| crystal | symmetry | functional | result |
|---|---|---|---|
| Ba2PbAs2O6 | R-3m | HSE06 | calculated smallest valence-to-conduction band separation at the same k-point 4.00 eV; bandgap calculated with spin–orbit coupling (SOC) 3.48 eV; calculated minimum direct band gap with spin-orbit coupling 3.83 eV |
| C<sub>8</sub>H<sub>15</sub>N<sub>3</sub>O<sub>3</sub>S | P-1, triclinic | HSE06 | calculated smallest valence-to-conduction band separation at the same k-point 4.24 eV; bandgap calculated with spin–orbit coupling (SOC) 4.22 eV |
| Na<sub>2</sub>PdTeO<sub>6</sub> | P-31c, trigonal | HSE06 | calculated smallest valence-to-conduction band separation at the same k-point 3.41 eV; bandgap calculated with spin–orbit coupling (SOC) 3.40 eV; calculated minimum direct band gap with spin-orbit coupling 3.40 eV |
| Ag<sub>3</sub>OF | C2/m, monoclinic | HSE06 | calculated smallest valence-to-conduction band separation at the same k-point 1.31 eV; bandgap calculated with spin–orbit coupling (SOC) 0.56 eV; calculated minimum direct band gap with spin-orbit coupling 1.30 eV |